First-principles data

compound	case	method	remark	peak cross-section of the O K-edge absorption (1st of 3 peaks) [Mb]	peak cross-section of the O K-edge absorption (2nd of 3 peaks) [Mb]	peak cross-section of the O K-edge absorption (3rd of 3 peaks) [Mb]
glassy InGaZnO4	O atom (neighbours Zn at 1.91 Å (which has 4 O), Zn at 1.96 Å (5 O), Zn at 1.99 Å (5 O), Zn at 2.07 Å (4 O)), sample 6, generated by quenching, no defect introduced, smeared by 1 eV, energy axis anchored to the peak position measured for ZnO	r2SCAN with half a core hole	not checked against measurements; a learned potential made the glass	1.26	0.70	0.72